First-principles data

r2SCAN meta-GGA run on CeNiRhAs2 (space group P4/nmm) finished: mean atomic volume = 17.2 Å³ per atom
r²SCAN+rVV10 run on CdZn3S4 (space group Pmn2_1) finished: incompressibility = 76 GPa
r²SCAN+rVV10 run on NaCdAlAs2 (space group Cmc2_1) finished: computed VBM–CBM gap = 0.92 eV
r2SCAN meta-GGA run on Ba2ZnAuScO3 (space group P4/nmm) finished: mass density = 6.92 g cm⁻³, energy relative to competing phases = -4 meV per atom, cohesive energy Ec = 5.15 eV/atom, D(EF) = 0.10 per eV per atom
HSE06 hybrid DFT run on RbKNaTlF6 (space group P2_1) finished: computed Eg (direct) = 5.72 eV, computed fundamental gap including spin–orbit effects = 5.59 eV
r²SCAN+U run on NiCr2O4 (space group P4_32_12) finished: OER overpotential = 0.78 V, ΔG(OH* → O*) = 0.93 eV, Gibbs free energy of OH adsorption = 0.63 eV
RPBE run on (10-1)-oriented NiAlO2 surface (space group C2/m) finished: RPBE-calculated oxygen adsorption energy ΔE_O* = 1.51 eV, CO adsorption energy using the revised PBE functional of Hammer, Hansen and Nørskov = -0.84 eV, RPBE adsorption energy of O relative to that of CO = 2.35 eV
r²SCAN+U run on Mg8Mo16O31N (space group P1) finished: incompressibility = 158 GPa
r2SCAN meta-GGA run on CoRuP2 (space group Pmn2_1) finished: net magnetic moment μ = 0.00 μB per atom
r²SCAN+rVV10 run on NaHf4N5 (space group R-3m) finished: mean atomic volume = 12.1 Å³ per atom
HSE06 hybrid DFT run on Na5WSbSe8 (space group C2) finished: computed Eg (direct) = 1.97 eV
r²SCAN+rVV10 run on pyrochlore Sn2Ta2O7 finished: incompressibility = 169 GPa
r2SCAN meta-GGA run on Pt4Ga3Ge4 (space group R-3m), interstitial H (remark: in a cell of 33 atoms) finished: E_bind (single H interstitial) = -1.05 eV, effective volume of one added hydrogen atom = 4.4 Å³
r2SCAN meta-GGA run on Ti6N (space group P-31m) finished: mass density = 4.65 g cm⁻³, cohesive energy Ec = 5.30 eV/atom, D(EF) = 0.754 per eV per atom
r2SCAN meta-GGA run on Hf3InB5 (space group P-6m2) finished: net magnetic moment μ = 0.00 μB per atom
r²SCAN+rVV10 run on K2SrAl4Si4 (space group I4/mmm) finished: incompressibility = 37 GPa
HSE06 without dispersion (on r²SCAN+rVV10's structures) run on Bi3SbSe6 (space group Pmc2_1), scheme: MBD-FI, parts: layers finished: exfoliation energy per unit area from dispersion-uncorrected HSE06 = 6.5 meV/Å²
r2SCAN meta-GGA run on InO(OH) (space group Pmn2_1), (110)-oriented surface finished: E_surf = 0.89 J/m^2
HSE06 hybrid DFT run on ZrSiS4 (space group C2/m) finished: computed VBM–CBM gap = 2.05 eV
r²SCAN+rVV10 run on X2-Lu2SiO5 (space group C2/c) finished: mass density = 7.53 g cm⁻³, energy relative to competing phases = -11 meV per atom, cohesive energy Ec = 7.20 eV/atom; vs observed: density 7.4 g/cm³ (Ce-activated scintillator)
r2SCAN meta-GGA run on Hf15RuO32 (space group P1) finished: incompressibility = 218 GPa
r2SCAN meta-GGA run on (100)-oriented K2MgSn surface (space group Cmcm) finished: E_surf = 0.29 J/m^2
HSE06 hybrid DFT run on La2Bi4Sn6O21 (space group Fdd2) finished: computed VBM–CBM gap = 4.20 eV
r2SCAN meta-GGA run on Mn3NiGe3 (space group Pnma) finished: mass density = 6.88 g cm⁻³, energy relative to competing phases = 52 meV per atom, cohesive energy Ec = 3.89 eV/atom, D(EF) = 0.44 per eV per atom